Simulation summary

crystal & symmetry & theory & enthalpy of formation [eV per atom] \\
\hline
H3O2 & C2/c & r2SCAN+rVV10 & -0.9 \\
TiTa6Nb2 & P-3m1 & DFT (r2SCAN) & 0.0 \\
CdZrN2 & P3m1 & DFT (r2SCAN) & -0.9 \\
Mn3Co3Ga2 & P-4m2 & DFT (r2SCAN) & -0.2 \\
Ti2Co3Pt3 & Pmmm & DFT (r2SCAN) & -0.6 \\
MoGa12 & Im-3m & DFT (r2SCAN) & 0.0 \\
Sc2Mg2Hf & I4/mmm & DFT (r2SCAN) & 0.0 \\
ReAl & P4/nmm & DFT (r2SCAN) & -0.4 \\
Hg3BeSe4 & I-42m & DFT (r2SCAN) & -0.4 \\
Sc5SeS4 & R-3m & DFT (r2SCAN) & -2.0 \\
Sr2PtZn3 & Cm & DFT (r2SCAN) & -0.5 \\
Fe13Pb2 & P-1 & DFT (r2SCAN) & 0.2 \\
ThRu2Ge2 & I4/mmm & rev-vdW-DF2 & -0.7 \\
Tm2TeO6 & P42/mnm & DFT (r2SCAN) & -2.8 \\
InSeCl & P21/c & HSE06+D3 & -1.0 \\
Cu7Te4 & P-3m1 & r2SCAN+rVV10 & -0.1 \\